formula; symmetry; system; method; average DOS within approximately ±0.2 eV of the Fermi level [states/eV per atom]
Ti2IrRh; Cmcm, no. 63; -; HSE; 0.203
TaCo; Cmcm, no. 63; (110)-oriented surface, 8.5 Å thick; r²SCAN; 0.988